Calculations on alpha-MoCl5 (C2/m) with r²SCAN+U+rVV10 yield an E_f of -0.90 eV atom⁻¹. Experiment gives MoCl5 (C2/m) a formation enthalpy of -126.6 kcal/mol (298 K).
With DFT-r2SCAN, we obtain for tetragonal Al11 Ba1 (I41/amd, tetragonal) an E_f of -0.07 eV atom⁻¹.
Calculations on double perovskite Ba2ZnMoO6 with r²SCAN+rVV10 yield an E_f of -2.67 eV atom⁻¹.
Calculations on CrFeAs4 (P2/m) with DFT-r2SCAN yield an E_f of -0.18 eV atom⁻¹.
With r²SCAN+rVV10, we obtain for BiPt2Te3 (P-3m1) an E_f of -0.39 eV atom⁻¹.
With DFT-r2SCAN, we obtain for orthorhombic Al1 Fe1 Mn2 (Imm2, orthorhombic) an E_f of -0.16 eV atom⁻¹.
Calculations on tetragonal Ir5 Ru3 (I-4m2, tetragonal) with DFT-r2SCAN yield an E_f of -0.05 eV atom⁻¹.
With r²SCAN+rVV10, we obtain for monoclinic Ca1 La2 O6 Ti1 (P21/c, monoclinic) an E_f of -3.64 eV atom⁻¹.
With r²SCAN+U, we obtain for Mg3SnV16O36 (I4) an E_f of -2.45 eV atom⁻¹.
With r²SCAN+rVV10, we obtain for tetragonal ordered Mg0.25Hg0.5Zn0.25Te (I-4, tetragonal) an E_f of -0.46 eV atom⁻¹.
With r²SCAN+rVV10, we obtain for tetragonal Ag2 As1 K1 O4 (I-42m, tetragonal) an E_f of -1.18 eV atom⁻¹.
Calculations on rhombohedral Al4 As4 Cd1 Se1 (R3m, rhombohedral) with r²SCAN+rVV10 yield an E_f of -0.62 eV atom⁻¹.
Calculations on orthorhombic C1 N1 Y4 (Imma, orthorhombic) with r²SCAN+rVV10 yield an E_f of -0.85 eV atom⁻¹.
With DFT-r2SCAN, we obtain for orthorhombic Fe1 H1 V1 (Pmma, orthorhombic) an E_f of -0.07 eV atom⁻¹.
Calculations on trigonal Be1 O8 Re2 (P-3m1, trigonal) with DFT-r2SCAN yield an E_f of -1.86 eV atom⁻¹.
Calculations on alpha-PtBi2 with DFT-r2SCAN yield an E_f of -0.28 eV atom⁻¹.
With DFT-r2SCAN, we obtain for PaVO5 (Pbcm) an E_f of -3.19 eV atom⁻¹.
With DFT-r2SCAN, we obtain for monoclinic In3 Mo15 S19 (P21/m, monoclinic) an E_f of -0.76 eV atom⁻¹.
Calculations on Hf6Co7Al16 (Fm-3m) with DFT-r2SCAN yield an E_f of -0.54 eV atom⁻¹.
With DFT-r2SCAN, we obtain for La2MoO6 (I-42m) an E_f of -3.10 eV atom⁻¹.
Calculations on orthorhombic Ge2 Mg1 O5 (Cmcm, orthorhombic) with DFT-r2SCAN yield an E_f of -2.06 eV atom⁻¹.
Calculations on orthorhombic Cr1 Hf1 Si1 (Pnma, orthorhombic) with DFT-r2SCAN yield an E_f of -0.60 eV atom⁻¹.
With DFT-r2SCAN, we obtain for tetragonal Pd5 Sn2 (P4/mmm, tetragonal) an E_f of -0.49 eV atom⁻¹.
With DFT-r2SCAN, we obtain for rhombohedral N2 Sr1 Th1 (R-3m, rhombohedral) an E_f of -1.53 eV atom⁻¹.